First-principles data

[r2SCAN+rVV10] Br7 H18 N6 Ru2 Zn1 in No. 11: average Bader charge of Zn = 1.02 e, average Bader charge of Ru = 1.01 e, average Bader charge of N = -1.11 e, average Bader charge of H = 0.43 e, average Bader charge of Br = -0.58 e
[r²SCAN] Hf1 In1 N1 Ti2 in No. 123: real part of the dielectric constant at a wavelength of 633 nm = 12, ε2 at 633 nm = 15